DFT results

CrSeS [C2/m] by r2SCAN+rVV10 -> maximum local magnetic moment 2.43 Bohr magnetons, saturation magnetic polarisation Js 0.44 T, magnitude of the spin polarisation of the Fermi-level density of states 58 %, energy by which FM order is favored over the best competing order 16 meV per magnetic atom
Cu3NiO5 [C2/c] by r2SCAN+U -> maximum local magnetic moment 1.63 Bohr magnetons, saturation magnetic polarisation Js 0.13 T, magnitude of the spin polarisation of the Fermi-level density of states 98 %, energy by which FM order is favored over the best competing order -18 meV per magnetic atom